formula & symmetry & case & functional & remark & result \\
\hline
substitutional F at the O site in low-density amorphous InGaZnO$_{4}$ (ρ = 5.53 g/cm³) & - & averaged over sites & HSE06 + transition-state theory with r2SCAN prefactors & a learned potential made the glass; not checked against measurements; a lower hop is often missed; one hop doesn't show how mobile it is & log10 of the lowest-barrier hop's rate per second (charge +1, F moves to another place, at 100 °C) -6.2; log10 of the lowest-barrier hop's rate per second (charge +1, F moves to another place, at 250 °C) -0.6; log10 of the lowest-barrier hop's rate per second (charge +1, F moves to another place, at 400 °C) 2.5 \\
an O vacancy near the interface of HfO2/SiO2 on Si0.75Ge0.25(001) strained to Si & - & 0.3 Å into the Si0.75Ge0.25 from interface 1, the upper (001) face of Si0.75Ge0.25 against SiO2, total charge 0, reaction: Si-Si + H2S → Si-SH + H-Si & HISS & one path at one site in one model; an end point may not be fully relaxed; more than one step, with one saddle converged; not checked against measurements & forward barrier 2.18 eV \\
Mo$_{3}$Si & #223 & rhenium diffusion via vacancies, replacing molybdenum, with a molybdenum-site vacancy as its partner & DFT (r2SCAN) & - & Bader charge of Re (at the transition state) -0.64 e; magnetic moment of Re (at the transition state) 0 μB; relaxation volume (at the transition state) -2.5 Å³; shortest Re-Si distance (at the transition state) 2.40 Å; shortest Re-Mo distance (at the transition state) 2.49 Å \\
a-GeSe$_{2}$ & - & reaction Se-Se + H2S → Se-SH + H-Se of one molecule with one Se-Se bond, at one 2.36 Å bond picked as typical, with the attacked Se bonded to 1 Ge and 1 Se, and the leaving Se to 1 Se and 1 Ge at an angle of 101° to the bond & rev-vdW-DF2 on r2SCAN+rVV10 geometries & barely checked against measurements; a learned potential made the glass; other bonds change too; probably about 0.2 eV too low, to judge by coupled cluster on molecules; the highest of 2 saddles; a higher saddle may lie on the way & transition-state energy (relative to the free gas and the empty glass) 1.06 eV; activation barrier (from the molecule's lowest state beside the bond) 1.40 eV \\
cleavage of Si-O in Si(OH)$_{3}$-OB(OH)$_{2}$ (cluster model for borosilicate glass) by HF alongside H$_{3}$PO$_{4}$, in water & - & 1 M pre-complexed etchant, +3 explicit H2O, associative route & ωB97M-V/SMD//B3LYP-D4 & this method missed its lab check & Gibbs energy of the product complex relative to the separated reactants (25 °C) -5.1 kJ/mol \\
gaseous BMe2(NC4H8) & - & name: dimethyl(pyrrolidino)borane & B2GP-PLYP-D3(BJ)//ωB97X-D3(BJ) & not checked against measurements & adiabatic ionization energy 8.17 eV \\
aqueous Si-Ge oxidation by CH3CO3H (SiGe cluster model: Si(OH)$_{3}$-Ge(GeH$_{3}$)$_{3}$) & - & 1 M etchant, +3 explicit H2O, multi-step oxidation & ωB97M-V/SMD//B3LYP-D4 & this method missed its lab check; ωB97M-V's barriers for Ge and SiGe are far above those from measured etch rates & gas-phase electronic part of the Gibbs energy barrier at 25 °C -2.4 kJ/mol; continuum solvation part of the Gibbs energy barrier at 25 °C 4.7 kJ/mol; zero-point part of the Gibbs energy barrier at 25 °C 7.0 kJ/mol; thermal enthalpy part of the Gibbs energy barrier at 25 °C -1.5 kJ/mol; entropic (-TΔS) part of the Gibbs energy barrier at 25 °C 60.5 kJ/mol \\
amorphous indium zinc oxide with an atomic In:Zn ratio of 1:5 & - & Zn atom (bonded to 4 O at 1.98 to 2.02 Å) (the lower in coupling of 2 such), sample 5, generated by quenching, no defect introduced & HSE06 on r2SCAN geometries & such values missed their lab check; a learned potential made the glass & quadrupole coupling C_Q of ⁶⁷Zn -14.0 MHz \\
amorphous gallium zinc oxide with an atomic Ga:Zn ratio of 5:1 & - & Ga atom (neighbours O at 1.84, 1.84 and 1.86 Å; H at 1.62 Å; nearest metal Ga at 3.05 Å; 1.62 Å from the defect) at an O vacancy with one H 2.2 Å away (charge -1; as H on metal; the missing O was bonded to 2 Ga and 1 Zn; the metals nearest to the vacant site are Ga at 1.6 Å, Ga at 1.7 Å, Zn at 2.4 Å, Ga at 3.0 Å and Ga at 3.1 Å) & DFT (r2SCAN) & such values missed their lab check; a learned potential made the glass; metals trap two of the electrons; the sign means little, as η is near 1 & quadrupole coupling C_Q of ⁷¹Ga -6.1 MHz; field-gradient asymmetry η 0.93 \\
zircon-type ZrSiO$_{4}$ & - & fluorine on the oxygen site complexed with lanthanum on the zirconium site (FO–LaZr), charge +1, spin 1/2, about C1 symmetry, nucleus: Zr with 8 O at 2.05 to 2.31 Å, 2.11 Å from the atom with the most spin & r2SCAN on HSE06 geometries & the defect's images may have set the spin's place; the isotropic part lacks core polarization; in a test radical the isotropic part was over 25% off the all-electron value & axial ⁹¹Zr hyperfine coupling b (A∥ = a + 2b) 0.43 MHz \\
Ni adsorbed on free-standing monolayer 1T-SnS$_{2}$ & - & - & rev-vdW-DF2 & at one charge the adatom has sunk in, nearly as a split interstitial; such values missed their lab check & transition level above valence band (+2/+1) -0.87 eV; transition level below conduction band (+2/+1) 2.36 eV; transition level relative to the vacuum level (+2/+1) -7.82 eV \\
RuSi & #221 & pure shear stress on the (110) plane in the [1-10] direction & RPBE & the same calculation in r2SCAN missed its lab check; in r2SCAN an instability sets in before the peak & ideal shear strength (first peak of the true stress) 18.7 GPa \\
amorphous indium zinc oxide with an atomic In:Zn ratio of 1:3 & - & O atom (neighbours Zn at 2.09 Å (which has 4 O), In at 2.17 Å (6 O), In at 2.26 Å (6 O), In at 2.27 Å (6 O), Zn at 2.34 Å (4 O)), quenched configuration 7, free of defects, after an energy-lowering rearrangement, broadening width 1 eV, measured ZnO peak used as the energy calibration standard & r2SCAN with half a core hole & such values missed their lab check; a learned potential made the glass & onset of the O K-edge absorption (where the cross-section reaches 0.25 Mb) 531.40 eV; centroid of the O K-edge absorption (over 528 to 548 eV) 538.35 eV; peak energy of the O K-edge absorption (1st of 3 peaks) 533.1 eV; peak energy of the O K-edge absorption (2nd of 3 peaks) 537.6 eV; peak energy of the O K-edge absorption (3rd of 3 peaks) 547.2 eV \\
Si-O bond cleavage in the Si(OH)$_{3}$-OC(O)CH$_{3}$ cluster model of deposited SiO$_{2}$ by H$_{3}$PO$_{4}$ in aqueous solution & - & 3 additional explicit H₂O, etchant at 1 mol L⁻¹, associative reaction path & ωB97M-V/C-PCM//B3LYP-D4 & this method missed its lab check & Gibbs energy barrier at 25 °C (largest rise from the reactants or any minimum reached first) 29.1 kJ/mol; log10 of the Eyring rate per bond in s⁻¹ (25 °C, 1 mol/L of etchant) 7.7 \\
Ir interstitial in a-MgAl$_{2}$O$_{4}$ & - & total cell charge 0, mean over cells of the lowest-energy site & DFT (r2SCAN) & a learned potential made the glass & Bader charge of Ir -0.36 e; net spin moment 1 μB \\
Si$_{3}$N$_{4}$/Al$_{0.25}$Ga$_{0.75}$N structure with polar interfaces & - & N atom (bonded to 1 H at 1.01 Å and 3 Ga at 1.95 to 1.96 Å; bonded to the added H; 4.0 Å into the Al0.25Ga0.75N from the interface at the metal face (0001) of Al0.25Ga0.75N) at interstitial H (charge +1; 3.9 Å into the Al0.25Ga0.75N from the interface at the metal face (0001) of Al0.25Ga0.75N) in a stack & PBEsol ΔSCF on HSE06 geometries & atoms' shifts narrowly missed their lab check; one small model of the interface & core-level N 1s binding-energy shift (relative to the mean line inside the Al0.25Ga0.75N without the defect) 1.19 eV; initial-state part of the N 1s shift (relative to the mean line inside the Al0.25Ga0.75N without the defect) 0.95 eV; final-state (screening) part of the N 1s shift (relative to the mean line inside the Al0.25Ga0.75N without the defect) 0.24 eV \\
gaseous SeS & - & name: selenium monosulfide & G0W0@ωB97X-D3(BJ)//ωB97X-D3(BJ) & not checked against measurements & binding energy of occupied level 1 (counted from the highest, with levels of like energy grouped) 9.3 eV; binding energy of occupied level 2 (counted from the highest, with levels of like energy grouped) 11.0 eV; binding energy of occupied level 3 (counted from the highest, with levels of like energy grouped) 12.5 eV; binding energy of occupied level 4 (counted from the highest, with levels of like energy grouped) 12.6 eV; binding energy of occupied level 5 (counted from the highest, with levels of like energy grouped) 13.3 eV; binding energy of occupied level 6 (counted from the highest, with levels of like energy grouped) 18.4 eV \\
InP(110) + 12.2 O/nm² (adsorbed on the bare surface) & - & surface area of 1.47 nm² per cell & r2SCAN+rVV10 & a rebuilt layer, which a real surface needn't reach & number of broken back bonds in the cell 17 \\
reaction CuCl* + Al* → AlCl* + Cu* on Al/Cu-terminated η2-CuAl(001) (axes b < c < a) & - & - & harmonic transition-state theory on rev-vdW-DF2 & this method missed its lab check on barriers; the saddle is only one stage's, and another may be higher; DFT didn't follow the whole path & log10 of the forward rate constant in s⁻¹ (200 °C, per site at unit coverages) 5.8; log10 of the forward rate constant in s⁻¹ (300 °C, per site at unit coverages) 7.1; log10 of the forward rate constant in s⁻¹ (400 °C, per site at unit coverages) 7.9; log10 of the backward rate constant in s⁻¹ (300 °C, per site at unit coverages) 9.8 \\
Co & #225 & substitutional-interstitial Ru-O pair (Ru on the Co site), supercell, N$_{sites}$ = 108 & DFT (r2SCAN) & not checked against measurements; r2SCAN overstates cobalt's moment & binding energy (of the most stable configuration found, positive if they attract) 0.005 eV \\
α-AlF$_{3}$(01-12) carrying one AlF$_{3}$ adspecies & - & ligand transfer F* + CCl4 → Cl* + CFCl3, which hands Cl to the added Al atom (originally bonded to 5 F), surface area of 1.92 nm² per cell & rev-vdW-DF2//r2SCAN+rVV10 & not checked against measurements & adsorption energy before reaction (negative if bound) -0.54 eV; reaction energy (from the separated reactants to the separated products) 0.15 eV; reaction energy (from the separated reactants to the adsorbed products, before desorption) 0.71 eV \\
parallel bilayer of GaSe-type AlS on HfS$_{2}$ in AbC AbbA stacking & - & stacking written from the bottom layer up, anion sites capitalized, lattice mismatch fully accommodated by strain & optB86b-vdW & not checked against measurements & valence band maximum relative to the vacuum above -6.263 eV; conduction band minimum relative to the vacuum above -5.271 eV \\
α-cristobalite SiO$_{2}$(101) with 4.9 Q³ silanols/nm² & - & C atom (in a molecule with no bond to the surface; bonded to 3 H and O; one of 3 alike) of intact adsorbed PO(OMe)3, surface coverage 0.61 nm⁻² & HSE06 ΔSCF on r2SCAN+rVV10 geometries & its lab check passed, but had no case like this & core-level C 1s binding energy (from the vacuum level of the adsorbate-free surface, calibrated to one measured line) 292.83 eV \\
rutile GeO2 & P42/mnm & Pt on Ge's site, charge +1, spin 1/2, about D2h symmetry, nucleus: O with 2 Ge at 1.88 to 1.93 Å and 1 Pt at 1.95 Å, 1.95 Å from the atom with the most spin, mean of 4 alike & hybrid DFT (HSE06) & - & isotropic ¹⁷O hyperfine coupling a -5.50 MHz; axial ¹⁷O hyperfine coupling b (A∥ = a + 2b) -9.31 MHz; quadrupole coupling eQVzz/h of ¹⁷O 8.74 MHz; field-gradient asymmetry η 0.46; net spin on the atom (in its Voronoi cell) 0.049 electrons; net s spin on the atom (in its PAW sphere) 0.001 electrons \\